Computed values

At the DFT (r2SCAN) level, InN₂Sc (space group Pna2₁) shows an atomic volume of 14.9 Å³/atom.